First-principles data

1. Ta (Im-3m), interstitial Cl atom ($\mathrm{Cl_{i}}$), HCl/H$_2$ atmosphere at 1 bar per gas, in the absence of compound formation: RPBE on rescaled r²SCAN geometries (remark: not checked against measurements) base-10 logarithm of the solid solubility of chlorine at 100 °C in atoms per matrix atom -46.2, base-10 logarithm of the solid solubility of chlorine at 400 °C in atoms per matrix atom -27.8, base-10 logarithm of the solid solubility of chlorine at 800 °C in atoms per matrix atom -19.2
2. Ru (P6$_3$/mmc), interstitial Cl atom ($\mathrm{Cl_{i}}$), HCl/H$_2$ atmosphere at 1 bar per gas, in the absence of compound formation: r²SCAN+rVV10 on rescaled r²SCAN geometries (remark: not checked against measurements; the small cell strains the interstitial, raising its energy) base-10 logarithm of the solid solubility of chlorine at 100 °C in atoms per matrix atom -109.9, base-10 logarithm of the solid solubility of chlorine at 400 °C in atoms per matrix atom -63.3, base-10 logarithm of the solid solubility of chlorine at 800 °C in atoms per matrix atom -41.6